Simulation summary

HSE06 (partly with r2SCAN force constants) + T-matrix and Boltzmann transport run on zinc-blende ZnTe, germanium dopant on a zinc site (GeZn), charge q = 0, n_def = 1×10²⁰ cm⁻³ (remark: the same calculation in r2SCAN missed its lab check; from a small supercell, whose images affect the defect strongly) finished: κ_lat(200 K) = 10.1 W m⁻¹ K⁻¹, κ_lat(400 K) = 5.75 W m⁻¹ K⁻¹, κ_lat(600 K) = 3.97 W m⁻¹ K⁻¹
PBEsol (partly with r2SCAN force constants) + T-matrix and Boltzmann transport run on 3C-silicon carbide [F-43m, cubic], tin dopant on a carbon site (SnC), defect charge +2, spin moment 2 μB, concentration 1·10²⁰ cm⁻³, neglecting scattering by free electrons and holes (remark: the same calculation in r2SCAN missed its lab check on dopants that give free carriers; the defect's scattering is probably a little low; leaves out scattering by the defect's spin or reorientation; may not be converged in the phonon mesh; rough, as its electronic state depends on the k-points) finished: κ_lat(200 K) = 174 W m⁻¹ K⁻¹, κ_lat(400 K) = 117 W m⁻¹ K⁻¹, κ_lat(600 K) = 89.9 W m⁻¹ K⁻¹